Calculated properties

| Compound | Space group | Case | Method | Result |
|---|---|---|---|---|
| ordered BiI0.5Cl0.5 | Cm | - | PET-MAD, harmonic (on a structure that the potential relaxed and DFT didn't) | lowest zone-center optical phonon frequency (MLIP, imaginary shown as negative) 21 1/cm; MLIP highest zone-center phonon frequency without the non-analytical correction 198 1/cm; minimum phonon frequency over cell-doubling q-points with a machine-learned interatomic potential (negative values denote imaginary frequencies) -24 1/cm; largest imaginary phonon frequency from a machine-learning potential (given as negative, 0 if none) -24 1/cm; phonon ω_max (MLIP) 198 1/cm |
| ThBeGa2B | I4mm | element: B | PET-MAD, harmonic, on a structure that the potential relaxed and DFT didn't | lowest zone-center optical phonon frequency (MLIP, imaginary shown as negative) 127 1/cm; MLIP highest zone-center phonon frequency without the non-analytical correction 564 1/cm; minimum phonon frequency over cell-doubling q-points with a machine-learned interatomic potential (negative values denote imaginary frequencies) 75 1/cm; largest imaginary phonon frequency from a machine-learning potential (given as negative, 0 if none) 0 1/cm; phonon ω_max (MLIP) 564 1/cm; average phonon frequency from a machine-learning interatomic potential 240 1/cm |
| Pt4Zn3Al | I4/mmm | - | PET-MAD, harmonic, on a structure that the potential relaxed and DFT didn't | lowest zone-center optical phonon frequency (MLIP, imaginary shown as negative) 34 1/cm; MLIP highest zone-center phonon frequency without the non-analytical correction 262 1/cm; minimum phonon frequency over cell-doubling q-points with a machine-learned interatomic potential (negative values denote imaginary frequencies) 47 1/cm; largest imaginary phonon frequency from a machine-learning potential (given as negative, 0 if none) 0 1/cm; phonon ω_max (MLIP) 303 1/cm; average phonon frequency from a machine-learning interatomic potential 146 1/cm |
| CaIrZnH6 | F-43m | element: H | PET-MAD, harmonic (on a structure that the potential relaxed and DFT didn't) | lowest zone-center optical phonon frequency (MLIP, imaginary shown as negative) 68 1/cm; MLIP highest zone-center phonon frequency without the non-analytical correction 2071 1/cm; minimum phonon frequency over cell-doubling q-points with a machine-learned interatomic potential (negative values denote imaginary frequencies) 18 1/cm; largest imaginary phonon frequency from a machine-learning potential (given as negative, 0 if none) 0 1/cm; phonon ω_max (MLIP) 2080 1/cm; average phonon frequency from a machine-learning interatomic potential 786 1/cm |